First-principles data

Tl2MnGeTe4 (I-42m), Sn-on-Ge substitution (Sn_Ge), 1 of 4 replaced | PBE | net spin moment of the cell 0.000 μB | largest spin moment on one atom 4.720 μB
CdZn3Te4 (P3m1), neutral Zn monovacancy (V_Zn) (site 2 of 3), supercell of 32 atoms | PBEsol+D3(BJ) (remark: doubtful: the moment doesn't fit the electron count, so bands are partly filled on this k-mesh) | net spin moment of the cell 0.510 μB | largest spin moment on one atom 0.070 μB
titanium cobalt antimonide (TiCoSb) (R3m), Fe-on-Co substitution (Fe_Co), doped with 25% iron, biaxially strained by -2% in the ordered crystal's own (111) plane | PBEsol (remark: doubtful: the moment doesn't fit the electron count, so bands are partly filled on this k-mesh) | net spin moment of the cell 0.574 μB | largest spin moment on one atom 0.474 μB
boron nitride (BN) (Cmc21), neutral H interstitial defect (H_i), biaxially strained by +1.6% in the (11-20) plane, cell of 32 atoms | LAK | net spin moment of the cell 1 μB | largest spin moment on one atom 0.369 μB